Calculated properties

crystal	space group	case	theory	result
ScAl7N8	Cm	interstitial W, an ordered alloy	r2SCAN meta-GGA	shortest W–N separation, defect charge -1 2.05 Å; shortest W–N separation, defect charge -2 2.08 Å
Si2CN4	Aea2	substitutional W impurity at the C site (W_C)	r2SCAN meta-GGA	shortest W–N separation, defect charge +2 1.74 Å; W dopant offset from the lattice site at q = +2 1.20 Å; shortest W–N separation, defect charge +1 1.74 Å; W dopant offset from the lattice site at q = +1 1.23 Å; shortest W–N separation, defect charge 0 1.80 Å; W dopant offset from the lattice site at q = 0 1.25 Å